Computed values

crystal & space group & case & method & remark & result \\
\hline
La$_{2}$Rh & - & (11$\bar{2}$0) surface slab, with a thickness of about 8 Å & r²SCAN & - & WF 2.87 eV \\
TiPd2 & I4/mmm & Sn substituting for Ti, 1 in 9 & optB88-vdW & - & mean density of states in a window of roughly ±0.4 eV centred on E$_{F}$ 0.625 states/eV per atom \\
In$_{2}$Ga$_{3}$PAs$_{4}$ & Cm, no. 8 & V$_{Ga}^{×}$ center (next to 2 As and 2 P), 30-atom simulation cell & HSE & - & theoretical largest E$_{g}$ near the Fermi energy 0.807 eV; theoretical energy of the lowest unoccupied state relative to the highest occupied state 0.000 eV \\
LaRh2Zn5 & Immm & (010) surface, 7.5 Å film & PET-MAD-S 1.6 (machine-learned potential) & - & surface energy 1.12 J m-2 \\
LaScGe$_{2}$O$_{7}$ & C2, no. 5 & O$_{i}^{×}$ center, 33-atom host supercell, chemical potentials taken from the elemental phases & MS0 & doubtful: it includes the strain energy of another functional's geometry & defect formation enthalpy ΔH$_{f}$ 1.15 eV \\
TiTaRuAl$_{5}$ & P4/mmm, no. 123 & - & TPSS & - & theoretical electronic band gap 0.00 eV \\
(101) La$_{4}$YGa$_{5}$ surface & P4/mmm, no. 123 & thickness t = 14.4 Å & HSE12s & - & WF 3.28 eV \\
spinel nickel germanate & - & Sn$_{Ni}$ center, Sn doping level: 6.25% & r²SCAN & doubtful: the moment doesn't fit the electron count, so bands are partly filled on this k-mesh & net spin magnetic moment per cell 28.52 μB; max. atomic spin moment m$_{s}$ 1.653 μB \\
MgBi$_{4}$O$_{8}$ & P$\bar{1}$, no. 2 & V$_{Bi}^{×}$ center (site 1 of 3), 26-atom simulation cell & r²SCAN & - & average nearest-neighbor outward relaxation at the defect site 0.415 Å; maximum change in position of a host atom 0.597 Å \\
Hf$_{2}$ZnN & - & (11$\bar{2}$0) surface slab, film thickness ~10 Å, plane indexed on the ordered lattice, Mn replacing the outermost Zn atoms & HSE03 & doubtful: this k-mesh is coarse for a metal & WF 3.16 eV \\
BiNiF6 & R-3 & Cd substituting for Ni, 1 in 4 & MS0 & doubtful: the cells may differ in a second way, such as a distortion that only some of them made, so their differences needn't come from the stated change & max. atomic spin moment m$_{s}$ 0.856 μB \\
IrBiSe & P213 & (001) surface, 6.3 Å film & r²SCAN & - & theoretical smallest direct gap 0.466 eV \\